Simulation summary

Compound & Space group & Case & Theory & Remark & Result \\
\hline
low quartz (silica) & - & Pt interstitial (Pt$_{i}$), charge +1, spin 1/2, about C2 symmetry, nucleus: O with 2 Si at 1.67 Å and 1 Pt at 2.05 Å, 2.05 Å from the atom with the most spin, mean of 2 alike & r2SCAN on HSE06 geometries & in a test radical the isotropic part was over 25% off the all-electron value & Fermi contact hyperfine coupling a$_{iso}$ of ¹⁷O -6.50 MHz; anisotropic part b of the ¹⁷O hyperfine interaction (A∥ = a$_{iso}$ + 2b) -3.15 MHz \\
HfZrO4 & Pc & vacancy of O, polar orthorhombic phase, Hf and Zr in alternate (001) planes, charge -1, spin 1/2, on the O site with 2 Hf and 2 Zr at a mean 2.19 Å, about C1 symmetry, nucleus: O with 2 Hf at 2.11 to 2.23 Å and 2 Zr at 2.15 to 2.25 Å, 2.15 Å from the atom with the most spin & PBEsol on HSE06 geometries & - & Fermi contact hyperfine coupling a$_{iso}$ of ¹⁷O -2.32 MHz; anisotropic part b of the ¹⁷O hyperfine interaction (A∥ = a$_{iso}$ + 2b) -2.02 MHz; ¹⁷O C$_{Q}$ -1.42 MHz; Voronoi spin population of the atom 0.030 electrons \\